DFT results

Calculations on Co₇Ni in #187 (double counting: fixed, bands: pbesol, kelvin: 600) with PBEsol+DMFT at 600 K with a fixed double counting yield a resistivity's change with a tenth of the assumed scattering rate of 30 %, a paramagnet's power factor at 600 K by DMFT of 0.5 μW/(cm K²) and a paramagnet's electronic thermal conductivity at 600 K by DMFT of 34.0 W/(m K). With r²SCAN, for the best-conducting or the mean polarisation, we obtain for Cu₈H in #164 (remark: above a zero of ε1 at 4.98 eV that is too damped to count) an energy of the lowest plasmon for the best-conducting or the mean polarisation of 13.15 eV. With DFT (r2SCAN), we obtain for a Fe₃Rh(110) slab in #225 a work function of 4.74 eV. Calculations on Li₄Ir in #87 with DFT (PBEsol) yield an energy of formation of 0.06 eV per atom. With DFT (r2SCAN), we obtain for Ti₂Co₂₁B₆ in #225 (remark: the magnetic order is undecided) a largest atomic moment of 2.11 μB, a magnetisation of 1.06 T and a size of the spin polarisation at Fermi level of 42 %. With HSE06 with independent particles, we obtain for MoF₃ in #221 a Abbe number on HSE06's bands of 26.5, an electronic permittivity by independent particles on HSE06's bands of 2.35 and an absorption coefficient at 193 nm on HSE06's bands of 0.31 per μm. With DFT (r2SCAN), we obtain for a SrSbO₃(2-1-13) slab in #148 (remark: perhaps lowered by a distortion) a surface energy of 0.33 J/m². With a learned potential, harmonic, on a structure that the potential relaxed and DFT didn't, we obtain for Li₂NiTiO₄ in #10 a lowest optical phonon at Γ (negative if imaginary) by a learned potential of 57 cm⁻¹, a highest phonon at Γ without the LO shift by a learned potential of 645 cm⁻¹, a lowest phonon among the waves that double the cell (negative if imaginary) by a learned potential of 49 cm⁻¹, a most imaginary phonon (negative, or 0 if there is none) by a learned potential of 0 cm⁻¹, a top of the phonon spectrum by a learned potential of 742 cm⁻¹ and a mean phonon frequency by a learned potential of 372 cm⁻¹. Calculations on ordered W₀.₅Mo₀.₅O₃ in #7 with r²SCAN+U, an upper bound yield a depth of the polar well of -11.4 meV per atom and a barrier to reversing the polarisation of 45.1 meV per atom. With Boltzmann transport at a constant relaxation time (r²SCAN's bands fitted to HSE06's, with spin-orbit coupling), we obtain for Sr₇Sn₂Bi₂ in #166 (temperature: 900, bands: hse06, doping: 19) a Seebeck coefficient with 10¹⁹ electrons per cm³ at 900 K from the bands alone of -494 μV/K, a conductivity mass with 10¹⁹ electrons per cm³ at 900 K of 1.32 mₑ, a complexity factor with 10¹⁹ electrons per cm³ at 900 K of 1.4, a peak power factor with electrons at 900 K for 10 fs of 27.0 μW/(cm K²), a peak power factor with electrons at 900 K for 10 fs along the best axis of 36.9 μW/(cm K²) and a ratio of the best axis's peak power factor with electrons at 900 K to the worst axis's at that doping of 4.9. With hybrid DFT (HSE06), we obtain for BaBe₃O₄ in #190 a calculated least direct gap of 5.97 eV and a calculated band gap with spin-orbit coupling of 5.87 eV. With DFT (r2SCAN), we obtain for an Y₂Au₆In(001) slab in #139 a surface energy of 0.79 J/m². Calculations on Sr2PrY2As4Br in R-3m with hybrid DFT (HSE06) (remark: 4f levels left out) yield a calculated least direct gap of 1.19 eV. Calculations on CuTiO₃ in #12 with r²SCAN+U yield a calculated least direct gap of 2.02 eV. Calculations on AgMg₂ScS₄ in #65 with r²SCAN+rVV10 yield a shear modulus of 40 GPa and a Young's modulus of 104 GPa. Calculations on HgIn₄Te₃ in #13 with r²SCAN+rVV10 yield an energy of formation of -0.29 eV per atom.